First-principles data

r²SCAN+rVV10 gives monoclinic K2Mg3Te4 (Pm, #6) a bulk modulus K of 21 GPa.
DFT-r2SCAN predicts that orthorhombic LiSi2As3 (Cmc2_1, #36) has a formation enthalpy of -0.27 eV per atom.